DFT results

## TlGaTeSe [No. 46]
PW91 results
remark: doubtful: it includes the strain energy of another functional's geometry
energy of formation: -0.4 eV per atom

## B1 ScN (001) surface, film thickness 15.8 Å
PET-OMat-S (machine-learned potential) results
surface energy: 1.2 J/m²

## Y$_{2}$C electride (11-20) surface [No. 166], film thickness 3.6 Å
GGA-PBE results
mean distance to the nearest neighbour: 2.229 Å
distance between the film's outermost nuclei: 1.936 Å
shortest distance between two atoms: 2.229 Å

## Li$_{3}$Cd [No. 225], neutral Cd$_{Li}$ (next to 8 Li), lithium-rich, 32 atoms/cell
PET-MAD-S 1.6 (machine-learned potential) results
defect formation energy: 0.5 eV

## KO$_{4}$Br [No. 88]
GGA-PBEsol results
lattice constant a: 5.515 Å
lattice constant c: 13.00 Å

## ordered Mg$_{0.5}$Cd$_{0.5}$Te [No. 160]
GGA-PBE results
computed widest gap near the Fermi level: 1.232 eV
computed gap between filled and empty levels: 1.232 eV

## Sn4S7Se [Pm], neutral Sn interstitial, 24-atom cell, from the pure elements
PET-OMat-S+D3(BJ) (machine-learned potential) results
defect formation energy: 0.4 eV

## FePTe$_{3}$, two-dimensional (2D) nanosheet
GGA-PBE results
ionization potential: 4.7 eV

## LaCo$_{2}$Ge$_{2}$ [No. 139], Bi$_{Ge}$, 25% Bi substitution
GGA-PBE results
lattice constant a: 4.268 Å
lattice constant c: 10.28 Å
mean distance from the doped site to its 4 nearest neighbours: 2.603 Å
change in volume per atom: 8.263 %

## Au$_{3}$CuSn$_{4}$ (100) surface [No. 12], film thickness 16.2 Å
PW91 results
computed band gap: 0.0 eV

## PbSnSe$_{2}$ [No. 166], Sb$_{Sn}$, substituted fraction x = 1/7
GGA-PBE results
computed gap between filled and empty levels: 0.000 eV

## TiTaGe2Si2 [C2], Nb substituting for Ta, 1 in 6
GGA-PBEsol results
substitution energy: -0.3 eV